First-principles data

NdSb(100) (Fm-3m) on top of TmOI(001) (P4/nmm) / r²SCAN+rVV10 / shortest interatomic distance across the interface 3.79 angstrom / interface dipole (ID) 0.34 eV
Fm-3m Rh2P(100) on I4mm BaSrTi2O6(110) [perovskite (100)] / r²SCAN+rVV10 / shortest interatomic distance across the interface 2.10 angstrom / interface dipole (ID) -0.21 eV
CaAg(010) (Cmcm) on top of CdS(10-10) (P6_3mc) / r²SCAN+rVV10 / shortest interatomic distance across the interface 2.68 angstrom / interface dipole (ID) -1.55 eV
LaMg3(111) (Fm-3m) on top of MoSe2(0001) (P6_3/mmc) / r²SCAN+rVV10 / shortest interatomic distance across the interface 2.94 angstrom / interface dipole (ID) -2.06 eV
V(111) (Im-3m) on top of InSe(0001) (P-6m2) / r²SCAN+rVV10 / shortest interatomic distance across the interface 2.44 angstrom / interface dipole (ID) -1.56 eV
AuSn(0001) (P6_3/mmc) on top of Sb2S3(100) (Pnma) / r²SCAN+rVV10 / shortest interatomic distance across the interface 2.39 angstrom / interface dipole (ID) -0.25 eV
Fe2B(101) (I4/mcm) on top of Cu3PSe4(110) (Pmn2_1) / r²SCAN+rVV10 / shortest interatomic distance across the interface 2.07 angstrom / interface dipole (ID) -0.50 eV
ThTe(110) (Pm-3m) on top of GaN(110) (F-43m) / r²SCAN+rVV10 / shortest interatomic distance across the interface 2.22 angstrom / interface dipole (ID) -1.45 eV
Cu(100) (Fm-3m) on top of LuNbO4(010) (C2/c) / r²SCAN+rVV10 / shortest interatomic distance across the interface 2.05 angstrom / interface dipole (ID) 0.57 eV
LaPd3(111) (Pm-3m) on top of Mg4Nb2O9(0001) (P-3c1) / r²SCAN+rVV10 / shortest interatomic distance across the interface 2.50 angstrom / interface dipole (ID) 1.15 eV
Ta2GaC(0001) (P6_3/mmc) on top of Si3Ge(112) (P-4m2) [diamond structure (110)] / r²SCAN+rVV10 / shortest interatomic distance across the interface 2.55 angstrom / interface dipole (ID) 0.33 eV
ScPt(110) (Pm-3m) on top of AlInP2(112) (P-4m2) [zincblende (110)] / r²SCAN+rVV10 / shortest interatomic distance across the interface 2.42 angstrom / interface dipole (ID) -0.63 eV
Pbam Y4C5(100) on Fm-3m AgCl(110) / r²SCAN+rVV10 / shortest interatomic distance across the interface 2.30 angstrom / interface dipole (ID) -1.67 eV
Al(111) (Fm-3m) on top of BaGeF6(11-20) (R-3m) / r²SCAN+rVV10 / shortest interatomic distance across the interface 2.80 angstrom / interface dipole (ID) 0.12 eV
P4/mmm TiAl(110) on Pna21 ZnCl2(010) / r²SCAN+rVV10 / shortest interatomic distance across the interface 2.40 angstrom / interface dipole (ID) -1.52 eV
ScNi2(110) (Fd-3m) on top of LaAlO3(110) (Pm-3m) / r²SCAN+rVV10 / shortest interatomic distance across the interface 1.83 angstrom / interface dipole (ID) 0.94 eV